We ran LAK on r²SCAN geometries on a Ga atom (bonded to 5 O; 3.74 Å from the defect) at interstitial H (charge -1; as a hydroxyl; nearest metals Zn at 2.4 Å, Ga at 2.5 Å, Ga at 2.5 Å, In at 2.7 Å and Zn at 3.2 Å) in amorphous InGaZnO4 (remark: such values missed their lab check; a learned potential made the glass; metals trap two of the electrons, and in HSE06 such forms are almost never as stable as charge +1; includes a lasting rearrangement of the glass; the sign means little, as η is near 1) and found that its C_Q(⁷¹Ga) is -12.1 MHz.